Computed values

crystal; method; remark; result
amorphous B64Si23Mg13 oxide; r2SCAN with HSE06's shift; a learned potential made the glass; "calculated Tauc gap energy ET 7.37 eV; index of refraction at 633 nm 1.478"
Ge40Si13Te36Se11 glass; r2SCAN with HSE06's shift; "a learned potential made the glass; this method failed a lab check: Tauc gap, between like materials"; calculated Tauc gap energy ET 0.630 eV
86.4ZrO2·13.6La2O3 glass; r2SCAN with HSE06's shift; a learned potential made the glass; "calculated Tauc gap energy ET 5.16 eV; index of refraction at 633 nm 2.146"
amorphous Sn70Ge30 oxide; r2SCAN with HSE06's shift; a learned potential made the glass; "calculated Tauc gap energy ET 2.60 eV; index of refraction at 633 nm 1.982"
Hf0.59Si0.23Y0.18O1.296N0.409 glass; r2SCAN with HSE06's shift; a learned potential made the glass; "calculated Tauc gap energy ET 4.20 eV; index of refraction at 633 nm 2.103"
66.7In2O3·21.7WO3·11.7SnO2 glass; r2SCAN with HSE06's shift; a learned potential made the glass; "calculated Tauc gap energy ET 2.88 eV; index of refraction at 633 nm 2.102"
Sb34Te58S8 glass; r2SCAN with HSE06's shift; "a learned potential made the glass; this method failed a lab check: Tauc gap, between like materials"; calculated Tauc gap energy ET 0.758 eV
amorphous Al70Si30 oxynitride with 30% N; r2SCAN with HSE06's shift; a learned potential made the glass; "calculated Tauc gap energy ET 5.11 eV; index of refraction at 633 nm 1.776"
Si43Te57 glass; r2SCAN with HSE06's shift; "a learned potential made the glass; this method failed a lab check: Tauc gap, between like materials"; calculated Tauc gap energy ET 1.31 eV
68.4SiO2·23B2O3·8.6Al2O3 glass; r2SCAN with HSE06's shift; a learned potential made the glass; "calculated Tauc gap energy ET 7.62 eV; index of refraction at 633 nm 1.473"
Si0.7Ca0.24Ba0.06O0.406N0.863 glass; r2SCAN with HSE06's shift; a learned potential made the glass; "calculated Tauc gap energy ET 4.57 eV; index of refraction at 633 nm 1.915"
72.8HfO2·24.6SrO·2.6Al2O3 glass; r2SCAN with HSE06's shift; a learned potential made the glass; "calculated Tauc gap energy ET 5.48 eV; index of refraction at 633 nm 1.969"
50.9ZrO2·18La2O3·24.8SiO2·6.2Al2O3 glass; r2SCAN with HSE06's shift; a learned potential made the glass; "calculated Tauc gap energy ET 5.54 eV; index of refraction at 633 nm 1.961"
46.1TiO2·32.7PbO·12.1Nb2O5·9.1Ta2O5 glass; r2SCAN with HSE06's shift; a learned potential made the glass; "calculated Tauc gap energy ET 3.86 eV; index of refraction at 633 nm 2.312"
Sb40Te39Se21 glass; r2SCAN with HSE06's shift; "a learned potential made the glass; this method failed a lab check: Tauc gap, between like materials"; calculated Tauc gap energy ET 0.859 eV
Ga10Ge49Se41 glass; r2SCAN with HSE06's shift; "a learned potential made the glass; this method failed a lab check: Tauc gap, between like materials"; calculated Tauc gap energy ET 0.635 eV
Si0.94Ca0.06O0.739N0.801 glass; r2SCAN with HSE06's shift; a learned potential made the glass; "calculated Tauc gap energy ET 5.11 eV; index of refraction at 633 nm 1.793"
85TiO2·15HfO2 glass; r2SCAN with HSE06's shift; a learned potential made the glass; "calculated Tauc gap energy ET 4.09 eV; index of refraction at 633 nm 2.368"
Si0.9Sr0.1O1.405N0.33 glass; r2SCAN with HSE06's shift; a learned potential made the glass; "calculated Tauc gap energy ET 6.05 eV; index of refraction at 633 nm 1.599"
amorphous As37Ge16Se30S17; r2SCAN with HSE06's shift; "a learned potential made the glass; this method failed a lab check: Tauc gap, between like materials"; calculated Tauc gap energy ET 1.54 eV
Ge25As40Se35 glass; r2SCAN with HSE06's shift; "a learned potential made the glass; this method failed a lab check: Tauc gap, between like materials"; calculated Tauc gap energy ET 1.05 eV
Ga19Ge38Se43 glass; r2SCAN with HSE06's shift; "a learned potential made the glass; this method failed a lab check: Tauc gap, between like materials"; calculated Tauc gap energy ET 0.759 eV
Si0.78Y0.09Ca0.07Sr0.06O1.396N0.286 glass; r2SCAN with HSE06's shift; a learned potential made the glass; "calculated Tauc gap energy ET 5.44 eV; index of refraction at 633 nm 1.638"
Hf0.71Si0.29O1.381N0.413 glass; r2SCAN with HSE06's shift; a learned potential made the glass; "calculated Tauc gap energy ET 4.06 eV; index of refraction at 633 nm 2.102"